DFT results

- reaction Ru(Me-amd)* + O* → Ru(CH3NC(CH3)NCH2)* + OH* on Ru(10-15), Me-amd: N,N'-dimethylacetamidinate: RPBE//rev-vdW-DF2 (remark: this method puts whole depositions too far uphill) energy of reaction with all species adsorbed separately -0.07 eV